DFT results

| compound | system | theory | remark | distance from W to its nearest bonded N neighbour [Å] | largest bonded W–N distance [Å] | W–O(surf) bond length [Å] | height h above the top non-H atom of the adsorbate-free slab [Å] |
|---|---|---|---|---|---|---|---|
| hydroxylated monoclinic HfO2(-111), with 2.3 terminal OH and 2.3 bridging OH per nm² | W atom (bonded to 4 N, and to O of the surface) of intact adsorbed W(NtBu)2(NMe2)2, coverage 0.57 per nm² | r2SCAN+rVV10 | at best metastable, as a reacted form is lower | 1.74 | 2.17 | 2.18 | 1.2 |